Calculated properties

According to PBEsol, HfZrIn (#129) (-3.6% (110) biaxial strain) has a volume of 21.2 Å³ per atom.
At the SevenNet-l3i5 (machine-learned potential) level, TiHfIr2 (#123) shows a lowest optical phonon at the zone centre (negative if imaginary) of -46.04 cm⁻¹.
At the HSE06+D3(BJ) level, Ca2O2BrCl (#12) (remark: doubtful) shows a mean electron mass of 1.30 electron masses.
According to PBEsol, RbLi2F3 (#71) has a shear modulus (Hill average) of 17.29 GPa, a Young's modulus (Hill average) of 46.39 GPa, an elastic constant C11 of 75.99 GPa, an elastic constant C12 of 73.63 GPa and an elastic constant C13 of 15.27 GPa.
According to PBEsol, InGaPAs (#6) has a lowest optical phonon at the zone centre (negative if imaginary) of 45.37 cm⁻¹.
According to optB88-vdW, chalcopyrite AgInS2 has a calculated band gap of 0.22 eV. Experimentally, it has a band gap of 1.87 eV (chalcopyrite, 300 K).
At the r²SCAN level, PbTe (#62) (lattice parameters set to TiTe values) shows a density of states within about 0.4 eV of the Fermi level of 0.324 states/eV per atom and a highest zone-centre vibration of the computed cell of 220.4 cm⁻¹.
At the GAM level, La3SbBiAs (#15) (at 1 GPa) shows a volume of 34.9 Å³ per atom.
At the PBEsol level, ScMg3AlO6 (#160) shows a hole mass (harmonic mean over directions) of 1.244 m_e, a shear modulus (Hill average) of 61.73 GPa, a Young's modulus (Hill average) of 162.9 GPa, an elastic constant C11 of 241.4 GPa and an elastic constant C12 of 119.1 GPa.
According to r²SCAN, NaY2AgSe4 (P2/m) (at 3 GPa) has a lattice constant a of 6.968 Å, a lattice constant b of 4.079 Å, a lattice constant c of 7.051 Å, a density of 5.507 g/cm³, a mean distance to the nearest neighbour of 2.849 Å and a shortest distance from Ag to its first shell of neighbours of 2.879 Å.
According to r²SCAN+rVV10, TaMoSSe3 (#156) has an energy of formation of -0.89 eV per atom.
According to LDA, SnSi4 (I-4m2) (remark: without LO-TO splitting) has a top optical phonon of 481 cm⁻¹.
At the optB88-vdW level, Ga3BP4 (#160) shows a volume of 18.7 Å³ per atom.
At the HSE06 level, SrPbMgO2ICl (#8) (lattice parameters set to SrPbCdO2ICl values) shows a calculated band gap of 3.88 eV.
According to revPBE0, Rb2NaKH4 (#65) has an elastic Debye temperature of 215.7 K.
At the LDA level, Ta2VMo3 (#123) (lattice parameters set to Ta2NbMo3 values) shows a density of states within about 0.2 eV of the Fermi level of 0.784 states/eV per atom.
At the HISS level, AgAuSn8 (#21) shows a volume of 25.2 Å³ per atom.
According to PET-OMAD-S (machine-learned potential), cubic CdF2 has a Poisson's ratio (Hill average) of 0.377, a longitudinal speed of sound in a polycrystal of 4.748 km/s, a transverse speed of sound in a polycrystal of 2.111 km/s and an elastic Debye temperature of 301.2 K. In the lab, it shows a Poisson's ratio of 0.36 (fluorite, 295 K, Hill average of single-crystal constants, ultrasonic pulse), a longitudinal speed of sound of 4.829 km/s (fluorite, 295 K, Hill average of single-crystal constants, ultrasonic pulse), a transverse speed of sound of 2.26 km/s (fluorite, 295 K, Hill average of single-crystal constants, ultrasonic pulse) and a Debye temperature of 321.9 K (fluorite, 295 K, from elastic constants, Hill average of single-crystal constants, ultrasonic pulse).
At the r²SCAN level, InGaSSe2 (#9) shows an energy of formation of -0.70 eV per atom.
At the PET-OMat-S (machine-learned potential) level, Sn5SSe3Te (R3m) shows a bulk modulus of 31 GPa.
According to optB88-vdW, LiNbO3-type LiTaO3 (ε_[0001] = +1.5%, uniaxial) has a calculated band gap of 3.95 eV. When unstrained LiTaO3 (R3c) is measured, the band gap is 4.7 eV.
According to r²SCAN, Ag2ZnGeS4 (#7) has a mean electron mass of 0.19 electron masses.
At the LDA level, AuCu (I41/amd) (remark: doubtful: it includes the strain energy of another functional's geometry) shows an energy of formation of -0.02 eV per atom. Experimentally, AuCu (phase not stated) has a formation enthalpy of -4.46 kcal/mol (298.15 K).
According to r²SCAN, MgAuAs (#186) has a volume of 19.6 Å³ per atom.